DFT results

[DFT (r2SCAN)] Pd2ZnIn [P4/mmm]: nearest neighbours (Pd–In) = 2.74 Å, nearest neighbours (Pd–Zn) = 2.74 Å
[DFT (r2SCAN)] hexagonal Zr₃Ir₂In₃ [P6̄2m]: nearest neighbours (Zr–Ir) = 2.79 Å, nearest neighbours (Ir–In) = 2.96 Å
[DFT (r2SCAN)] orthorhombic TiVB₂ [Amm2]: nearest neighbours (B–B) = 1.79 Å, nearest neighbours (V–B) = 2.27 Å, nearest neighbours (Ti–B) = 2.30 Å
[DFT (r2SCAN)] rhombohedral CoNi [R3̄m]: nearest neighbours (Co–Co) = 2.45 Å, nearest neighbours (Ni–Ni) = 2.45 Å
[DFT (r2SCAN)] trigonal Fe₇Co₂ [P3̄m1]: nearest neighbours (Fe–Co) = 2.43 Å, nearest neighbours (Fe–Fe) = 2.43 Å
[r2SCAN+U] triclinic BaLaMnNbO₆ [P1]: nearest neighbours (Nb–O) = 1.96 Å, nearest neighbours (Mn–O) = 2.15 Å, nearest neighbours (La–O) = 2.43 Å, nearest neighbours (Ba–O) = 2.61 Å
[DFT (r2SCAN)] triclinic Co₅Ni₂Rh₂ [P1̄]: nearest neighbours (Co–Co) = 2.42 Å, nearest neighbours (Co–Ni) = 2.43 Å, nearest neighbours (Co–Rh) = 2.52 Å
[DFT (r2SCAN)] YZr2Sn [Cmcm]: nearest neighbours (Zr–Zr) = 3.11 Å, nearest neighbours (Zr–Sn) = 3.15 Å, nearest neighbours (Y–Sn) = 3.17 Å
[DFT (r2SCAN)] rhombohedral Ag₃HS₂ [R3̄m]: nearest neighbours (H–S) = 1.61 Å, nearest neighbours (Ag–S) = 2.36 Å
[r2SCAN+rVV10] La4BiSbTe2 [P2/m]: nearest neighbours (La–Sb) = 3.22 Å, nearest neighbours (La–Bi) = 3.25 Å, nearest neighbours (La–Te) = 3.27 Å
[DFT (r2SCAN)] triclinic RbInAs₂O₇ [P1̄]: nearest neighbours (As–O) = 1.66 Å, nearest neighbours (In–O) = 2.11 Å, nearest neighbours (Rb–O) = 2.81 Å
[DFT (r2SCAN)] cubic Ni₆Ge₂H [Fm3̄m]: nearest neighbours (Ni–H) = 1.80 Å, nearest neighbours (Ni–Ge) = 2.52 Å
[DFT (r2SCAN)] SrSnF6 [P312]: nearest neighbours (Sn–F) = 1.97 Å, nearest neighbours (Sr–F) = 2.42 Å
[DFT (r2SCAN)] tetragonal HfPtGa₅ [P4/mmm]: nearest neighbours (Pt–Ga) = 2.56 Å, nearest neighbours (Ga–Ga) = 2.82 Å, nearest neighbours (Hf–Ga) = 2.85 Å
[DFT (r2SCAN)] tetragonal HfTi₂Nb [P4/mmm]: nearest neighbours (Ti–Nb) = 2.82 Å, nearest neighbours (Hf–Ti) = 3.02 Å
[r2SCAN+U] FeVO4 [I-4]: nearest neighbours (V–O) = 1.70 Å, nearest neighbours (Fe–O) = 1.86 Å
[r2SCAN+U] Sr4CaFe5O15 [P4/m]: nearest neighbours (Fe–O) = 1.90 Å, nearest neighbours (Ca–O) = 2.67 Å, nearest neighbours (Sr–O) = 2.70 Å
[DFT (r2SCAN)] monoclinic Ag₅AsO₆ [C2/m]: nearest neighbours (As–O) = 1.85 Å, nearest neighbours (Ag–O) = 2.26 Å
[r2SCAN+rVV10] C20H14I2N4O2 [P-1]: nearest neighbours (H–N) = 1.02 Å, nearest neighbours (C–H) = 1.08 Å, nearest neighbours (C–C) = 1.23 Å, nearest neighbours (C–O) = 1.24 Å, nearest neighbours (C–N) = 1.33 Å, nearest neighbours (C–I) = 1.99 Å
[DFT (r2SCAN)] monoclinic Pu₂N₂F [C2/m]: nearest neighbours (Pu–N) = 2.24 Å, nearest neighbours (Pu–F) = 2.66 Å
[DFT (r2SCAN)] Pt3Tl2 [P63/mmc]: nearest neighbours (Pt–Tl) = 2.81 Å
[DFT (r2SCAN)] tetragonal Pd₄CuAg₃ [I4/mmm]: nearest neighbours (Pd–Ag) = 2.74 Å, nearest neighbours (Pd–Cu) = 2.74 Å, nearest neighbours (Ag–Ag) = 2.79 Å
[DFT (r2SCAN)] Sr5(PO4)3Br [P63/m]: nearest neighbours (P–O) = 1.54 Å, nearest neighbours (Sr–O) = 2.41 Å, nearest neighbours (Sr–Br) = 3.16 Å
[r2SCAN+rVV10] monoclinic BaGa₂Br₈ [P2/c]: nearest neighbours (Ga–Br) = 2.34 Å, nearest neighbours (Ba–Br) = 3.30 Å